crystal & space group & functional & r2SCAN gap with the coupling [eV] \\
\hline
C34H28O2 & P-1, no. 2 & r2SCAN with spin–orbit coupling & 3.04 \\
(N2H6)(AsF3)F2 & Ama2, no. 40 & r2SCAN with spin–orbit coupling & 5.59 \\
Ca2O(OH)2 & P-3m1, no. 164 & r2SCAN with spin–orbit coupling & 4.63 \\
Cs2RbCo(CN)6 & P21/c, no. 14 & r2SCAN with spin–orbit coupling & 4.87 \\
Y2SiO4S & Pbcm, no. 57 & r2SCAN with spin–orbit coupling & 3.02 \\
AgCO2N3 & Pbcm, no. 57 & r2SCAN with spin–orbit coupling & 2.71 \\
Na3Si3N5 & P-1, no. 2 & r2SCAN with spin–orbit coupling & 3.47 \\
CuC3N3H4Br & P-1, no. 2 & r2SCAN with spin–orbit coupling & 2.49 \\
Tl2BiScS4 & P2/m, no. 10 & r2SCAN with spin–orbit coupling & 0.45 \\
Rb2LiTlTe2 & Ibam, no. 72 & r2SCAN with spin–orbit coupling & 1.39 \\
Pb2ScPaS6 & R3, no. 146 & r2SCAN with spin–orbit coupling & 1.48 \\
Ba8Sb5I & I-4, no. 82 & r2SCAN with spin–orbit coupling & 1.09 \\
K2PO3F & Pnma, no. 62 & r2SCAN with spin–orbit coupling & 5.34 \\
LaHICl & P63mc & r2SCAN with spin–orbit coupling & 3.51 \\
AcAl3(BO3)4 & R32 & r2SCAN with spin–orbit coupling & 6.10 \\
Ba2Mg3H10 & C2/m, no. 12 & r2SCAN with spin–orbit coupling & 3.61 \\
C16H14N4O6 & C2/c, no. 15 & r2SCAN with spin–orbit coupling & 1.29 \\
BeCN2 & Cm, no. 8 & r2SCAN with spin–orbit coupling & 2.65 \\
LiNb3Cl8 & Cmce, no. 64 & r2SCAN with spin–orbit coupling & 1.00 \\
Cs3RhBr6 & C2/m, no. 12 & r2SCAN with spin–orbit coupling & 1.87 \\
B4TeO8 & C2/c, no. 15 & r2SCAN with spin–orbit coupling & 4.46 \\
RbK2LiPb4 & Cmcm, no. 63 & r2SCAN with spin–orbit coupling & 0.49 \\
LiYMgCl6 & P-31c, no. 163 & r2SCAN with spin–orbit coupling & 5.27 \\
Zn2Ti3O8 & P63mc, no. 186 & r2SCAN with spin–orbit coupling & 2.73 \\
layered LiCoO2 & R-3m & r2SCAN with spin–orbit coupling & 1.90 \\
Hg3AsI3 & Pm, no. 6 & r2SCAN with spin–orbit coupling & 0.57 \\
Ba3CaPb2O6 & P-3m1 & r2SCAN with spin–orbit coupling & 2.70 \\
Ca2GeSe4 & Ama2 & r2SCAN with spin–orbit coupling & 1.94 \\
K3ScGe2O7 & P63/mmc, no. 194 & r2SCAN with spin–orbit coupling & 3.85 \\
CaSO3 & Ama2, no. 40 & r2SCAN with spin–orbit coupling & 5.21 \\
Na6MgO4 & P63mc & r2SCAN with spin–orbit coupling & 2.86 \\
C8H5NO8U & C2/c, no. 15 & r2SCAN with spin–orbit coupling & 2.26 \\